crystal & space group & functional & result \\
\hline
Ru4 Si3 Ti1 & Im-3m & PET-OMAD-S (machine-learned potential) & G_VRH 127.1 GPa; modulus of elasticity (Hill average) 325.9 GPa; maximum zone-centre phonon frequency ω_max of the modelled cell 320.2 cm^-1; ΔH_mix relative to TiRu (Pm-3m) and SiRu (Pm-3m) -101.8 meV per atom; ν (Hill average) 0.282; longitudinal acoustic velocity (polycrystalline average) 6.893 km/s \\
Zn4SeO3 & P-43m & PBEsol & G_VRH 33.63 GPa; modulus of elasticity (Hill average) 91.86 GPa; maximum zone-centre phonon frequency ω_max of the modelled cell 437.4 cm^-1; ΔH_mix relative to ZnSe (F-43m) and ZnO (F-43m) 131.1 meV per atom; ν (Hill average) 0.366; longitudinal acoustic velocity (polycrystalline average) 5.257 km/s \\